Calculated properties

Formula, System, Theory, Remark, "HOMO energy relative to the polar Pca2_1 phase, anion-aligned [eV]", ΔEC relative to the polar Pca21 phase (aligned at the anions) [eV]
tetragonal (P42/nmc) phase of Hf₀.₅Zr₀.₅O₂ with cation-site La on 3.12% of cation sites and anion-site F on 1.56% of anion sites, "stress-free, one quasi-random Zr16Hf15LaO63F cell", HSE06 on r2SCAN+rVV10 geometries, not checked against measurements, -0.13, 0.08
monoclinic (P21/c) HfO2 with Pr on 6.25% of the cation sites and compensating vacancies on 1.56% of the O sites, "stress-free, one quasi-random Hf30Pr2O63 cell", HSE06 on r2SCAN+rVV10 geometries, not checked against measurements; 4f levels left out, 0.00, 0.11
co-substituted antipolar Pbca-ZrO₂ with V at a cation fraction of 12.5% and N at an anion fraction of 6.25%, "stress-free, one quasi-random Zr28V4O60N4 cell", HSE06 on r2SCAN+rVV10 geometries, not checked against measurements; the polar phase is strongly distorted; a more distorted form of the stress-free polar phase is lower, -0.13, -0.18
antipolar orthorhombic (Pbca) Hf0.75Zr0.25O2 with Si on 3.12% of the cation sites, "stress-free, one quasi-random Hf23Zr8SiO64 cell", HSE06 on r2SCAN+rVV10 geometries, not checked against measurements, 0.06, -0.26